At the MACE-MPA-0 (machine-learned potential) level, La2BiSb2 (Immm) (remark: without LO-TO splitting) shows a top zone-centre optical mode of 118 cm^-1.

At the vdW-DF2 level, CdSiN2 (I-42d) (-2.25% biaxial strain in the (001) plane) shows a strain energy of 8.730 meV atom⁻¹ and a direction-averaged in-plane stress σ_ip (positive for tension) of -4.936 GPa.

At the GW (G0W0 from HSE06) level, Cd3ZnTe4 (P3m1, trigonal) shows a calculated lowest direct bandgap of 1.901 eV.

At the r²SCAN+D4 level, α-B (R-3m, rhombohedral) (biaxially strained by -1.2% in the (0001) plane) shows a low-frequency dielectric constant of 9.2. Measurements on unstrained B (β-rhombohedral, R-3m) find a static permittivity of 11.55 (DC).